First-principles data

Within transition-state theory on optB88-vdW//r2SCAN+rVV10, the reaction O-H* + Ru(EtCp)2 → O-Ru(EtCp)* + EtCpH (Ru(EtCp)2 = bis(ethylcyclopentadienyl)ruthenium) at a full inhibitor layer of acetylacetone (enol) (bound by Hacac → C5H7O2* + H*; 0.7 per nm²) on a-SiO2 with an OH site density of 4.1 sites/nm² (lateral cell area 1.45 nm², under 10 Pa of gas) (remark: not checked against measurements; one patch of a glass that a learned potential made; the slab has a lower form; with estimated vibrations) is found to have a Arrhenius activation energy of the reaction from the adsorbed state (250 °C) of 1.82 eV, a log10 of the rate constant of the reaction from the adsorbed state in s⁻¹ (250 °C) of -6.5, a log10 of the reverse rate constant in s⁻¹ (250 °C) of 1.5, a Arrhenius activation energy of desorption of the gaseous product (250 °C) of 2.10 eV, a log10 of the rate constant of desorption of the gaseous product in s⁻¹ (250 °C) of -2.4 and a log10 of the forward rate per site in s⁻¹, ignoring the reverse reaction (250 °C) of -8.7. Within transition-state theory on optB88-vdW//r2SCAN+rVV10, the reaction Si(OH)(OtBu)3 → C12H27O4Si* + H* (by O-H scission, opening one of the surface's Si-N bonds; Si(OH)(OtBu)3 = tris(tert-butoxy)(hydroxy)silane) on amorphous Si3N4 with 4.3 NH2 and 4.3 NH per nm² (1.16 nm² cell, gas at 10 Pa) (remark: r2SCAN+rVV10 missed its lab check on sticking probabilities; a lower path may exist; crowded by its periodic images; its edge-sharing tetrahedra may be unusually reactive; one patch of a glass that a learned potential made; the slab has a lower form) is found to have a Arrhenius activation energy of the reaction from the adsorbed state (250 °C) of 0.80 eV, a log10 of the rate constant of the reaction from the adsorbed state in s⁻¹ (250 °C) of 4.9, a log10 of the reverse rate constant in s⁻¹ (250 °C) of 1.8 and a log10 of the forward rate per site in s⁻¹, ignoring the reverse reaction (250 °C) of 4.0. The reaction H2 → H* + H* on W(110) with a (2×1) array of threefold-coordinated O adatoms at a coverage of 0.5 ML (lateral cell area 1.13 nm², under 10 Pa of gas) was studied in transition-state theory on r2SCAN+rVV10 (remark: this method missed its lab check on barriers; the saddle may be that of another motion; with estimated vibrations), where its Arrhenius activation energy of the reaction from the adsorbed state (250 °C) equals 0.06 eV, its log10 of the prefactor of the reaction from the adsorbed state in s⁻¹ (250 °C) equals 10.4, its log10 of the rate constant of the reaction from the adsorbed state in s⁻¹ (250 °C) equals 9.8, its log10 of the reverse rate constant in s⁻¹ (250 °C) equals 3.2 and its log10 of the reaction probability per collision (250 °C) equals -1.9.